When Ti on Al's site at the antiphase boundary on (110) in RuAl (Pm-3m) (with a shift of 1/2[1-11], after sliding sideways from the ideal structure) is calculated with r²SCAN, the Bader charge on Ti at the site closest to the fault plane is 1.42 e, the nearest-neighbour distance of Ti at the site closest to the fault plane is 2.516 Å, the distance between Ti and its closest neighboring atom, far from the fault is 2.606 Å and the defect relaxation volume away from the fault, in the bulk-like region is 2.4 Å^3.
When the reaction N-H* + MoOF4 → N-MoF4(OH)* on AlN(0001) with 0.75 ML NH2 + 0.25 ML NH3 on the surface Al atoms (1.00 nm² surface unit cell, gas-phase pressure of 10 Pa) is calculated with transition-state theory on r²SCAN+rVV10 (remark: this method missed its lab check on sticking probabilities; a lower path may exist; includes a surface proton's move; other bonds change too; the polar slab has an unscreened field; the product can fall back, so it assumes a further step that takes 1 s; with estimated vibrations), the log10 of the net rate per site in s⁻¹ at 150 °C, ignoring competing reactions is 0.6, the log10 of the net rate per site in s⁻¹ at 250 °C, ignoring competing reactions is -2.0, the log10 of the net rate per site in s⁻¹ at 350 °C, ignoring competing reactions is -3.8 and the log10 of the net rate per site in s⁻¹ at 450 °C, ignoring competing reactions is -5.0.
When pseudomorphic Ag on Nb(110) is calculated with RPBE (remark: the same calculation in r2SCAN+rVV10 missed its lab check on wetting), the energy per atom to add ML 1, referenced to strain-free bulk metal (negative if wetting) is -0.42 eV, the energy per atom to add ML 2, referenced to strain-free bulk metal is -0.07 eV, the energy per atom to add ML 3, referenced to strain-free bulk metal is 0.04 eV, the areal energy cost of depositing the first monolayer from the bulk metal (negative if favorable) is -0.85 J/m², the cohesive energy per atom of the first monolayer on the substrate, including film–substrate bonding, vs. free atoms (positive = bound) is 2.43 eV and the subsurface burial energy of the first monolayer, per atom (negative if burial is favored) is 1.20 eV.
We ran ωB97M-V/C-PCM//B3LYP-D4 on the aqueous cleavage of the In-O bond of In(OH)F(H2O)-OIn(OH)2(H2O) (a cluster model of In2O3) by H2O2 (keeping its O-O bond) (3 further explicit waters, etchant at 1 mol/L, an alternative to the lowest path found, a path on which the metal first binds the new group) (remark: this method missed its lab check; the metal has fewer neighbors than in many solids, so may react far more easily than its film; the metal may hold too few waters; ωB97M-V's barriers on metals are below measured ones; forms with a further bridge, which can be much lower, were left out) and found that its overall free-energy barrier ΔG‡ (25 °C, largest climb from the reactants or any earlier minimum) is 58.8 kJ mol⁻¹.
When gaseous MoO2(acac)2 (name: bis(acetylacetonato)dioxomolybdenum) is calculated with ωB97M-V without VV10//ωB97X-D3(BJ) (remark: not checked against measurements), the mean static electronic polarizability volume α′ is 27.4 Å^3.
When a Hf atom (in C12H30HfN3; bonded to 3 N, and to 2 O of the surface) of the adsorbed product of the step O-H* + Hf(NEt2)4 → O-Hf(NEt2)3* + HNEt2 on SiO2(101) (α-cristobalite, single SiOH: 4.9 nm⁻²) (at a coverage of 0.61/nm²) is calculated with PBEsol ΔSCF on r²SCAN+rVV10 geometries (remark: not checked against measurements; the product may have lower forms; less sure for a transition metal in a compound), the core-level Hf 4f7/2 binding-energy shift (relative to Hf bonded to 4 N in gaseous Hf(NEt2)4) is 0.78 eV.
When threefold-coordinated Si atom bonded to two N and one O, close to the Si4O5N2/Si(001) interface (d_int = 1.9 Å (in a-Si4O5N2, from interface #1)) is calculated with HISS (remark: one site in one model; the same calculation in HSE06 missed its lab check), the +1/0 CTL with respect to the VBM of Si is 1.29 eV.
When the Al self-interstitial in corundum (alumina) (defect charge of -1) is calculated with r²SCAN (remark: such values missed their lab check), the initial-state ΔBE(O 1s) w.r.t. perfect crystal (one atom at r = 1.9 Å from defect center, 3rd highest value of 3 site types at this r) is -1.13 eV, the initial-state ΔE_B(O 1s) w.r.t. perfect crystal (one atom at r = 1.9 Å from defect center, 2nd highest value of 3 site types at this r) is -1.03 eV, the initial-state ΔE_B(O 1s), defective minus perfect crystal, for a single atom 1.9 Å from the defect centre (highest signed value of 3 site types there) is -0.81 eV, the initial-state O 1s BE shift vs. pristine bulk (one atom at 2.7 Å from the defect center, lower-valued of 2 distinct environments there) is -1.07 eV, the O 1s BE(defective) − BE(pristine), initial state only, single atom, higher-valued of 2 kinds of site at 2.7 Å from the defect centre is -0.95 eV and the initial-state O 1s core-level binding-energy shift relative to the perfect crystal, averaged over 2 atoms 2.8 Å from the defect center is -0.79 eV.
When the gas-phase reaction Ti(vinyl)(NMe2)3 → TiH(NMe2)3 + C2H2 is calculated with ωB97M-V//PBE0-D3(BJ) (remark: not checked against measurements), the reaction enthalpy at 298 K is 177.9 kJ mol⁻¹, the Gibbs free energy of reaction at 298 K and 1 bar is 138 kJ mol⁻¹, the Gibbs free energy of reaction at 500 K and 1 bar is 109 kJ mol⁻¹ and the Gibbs free energy of reaction at 700 K and 1 bar is 79 kJ mol⁻¹.
We ran r²SCAN+rVV10 on an F atom (in F5W; bonded to W; one of 3 alike) of reacted WF6 (split into F5W (on Co and Si) and F (on Si)) on bare CoSi2(111) slab whose topmost trilayer is Si–Co–Si (at a coverage of 0.91/nm²) (remark: other products may be lower) and found that its d_F-W is 1.83 Å and its vertical position with respect to the top non-H surface atom prior to adsorption is 2.7 Å.
When the gas-phase dissociative electron attachment e⁻ + TaCl5(thf) → TaCl4(thf)⁻ + Cl (thf: tetrahydrofuran) is calculated with PBE0-D3(BJ)//ωB97X-D3(BJ) (remark: not checked against measurements), the 0 K thermochemical threshold energy is 2.37 eV.
We ran LAK on r²SCAN geometries on an O atom (of a hydroxyl; neighbours In at 2.13 Å (which has 4 O), In at 2.39 Å (6 O), In at 2.57 Å (6 O); H at 0.968 Å; 0.97 Å from the defect) at interstitial H (charge +1; as a hydroxyl; nearest metals In at 2.6 Å, In at 2.8 Å, In at 2.8 Å, In at 3.0 Å and Ga at 3.1 Å) in amorphous In-Ga-Zn-O (In:Ga:Zn = 2:1:1) (remark: such values missed their lab check; a learned potential made the glass) and found that its ¹⁷O quadrupole coupling C_Q (eQV_zz/h) is -6.85 MHz and its quadrupolar asymmetry parameter η_Q is 0.70.